Ba2ScO3F [P4/nmm], -1.6% uniaxial strain along [001] by PET-OMat-S (machine-learned potential) → min. optical phonon freq. at Γ (imag. as negative) 43.75 cm^-1
half-Heusler ZrRhBi by r2SCAN meta-GGA → me* 1.53 m₀
tetragonal NaCd2AlS4 [I-42m] by vdW-DF3-opt2 → volume 24.0 A^3/atom
triclinic Cu2TeI5Br [P1] by r²SCAN+D3(BJ) → E_f -0.39 eV atom⁻¹